Calculated properties

| compound | case | functional | remark | result |
|---|---|---|---|---|
| methylated amorphous SiO2 (a model of SiOCH), with 2.8 Si-CH3 and 1.4 OH per nm² | bis(N,N'-diisopropylacetamidinato)manganese adsorbed, 1.45 nm² cell | r2SCAN+rVV10 | one patch of a glass that a learned potential made; the slab may have a lower form | Δμz of the cell on adsorption, with z along the outward normal and positive meaning positive end outward 0.31 e Å; zero-point correction to the adsorption energy, ΔE_ZPE 0.05 eV; harmonic adsorption entropy at 250 °C and 1 bar -233 J/(mol K) |
| pristine (100) surface of TiN | tris(methylcyclopentadienyl)yttrium adsorbed, surface cell area 1.16 nm² | r2SCAN+rVV10 | - | Δμz of the cell on adsorption, with z along the outward normal and positive meaning positive end outward 0.23 e Å; ΔΦ_ads -0.38 eV; zero-point correction to the adsorption energy, ΔE_ZPE 0.00 eV; harmonic adsorption entropy at 250 °C and 1 bar -193 J/(mol K) |